YAlSe3 (space group R3m) was studied in r²SCAN+D3(BJ), where its ΔHf equals -1.45 eV/atom.